DFT results

compound	system	theory	remark	C_Q (e²qQ/h) of ¹⁷O [MHz]	electric field gradient asymmetry parameter
amorphous InGaZnO4	O atom (bonded to 2 In and 1 Ga; 3.90 Å from the defect) at interstitial H (charge -1; as a hydroxyl; nearest metals Zn at 2.4 Å, Ga at 2.4 Å, Zn at 2.5 Å, In at 2.7 Å and In at 2.8 Å)	r²SCAN	such values missed their lab check; a learned potential made the glass; metals trap two of the electrons, and in HSE06 such forms are almost never as stable as charge +1	3.90	0.79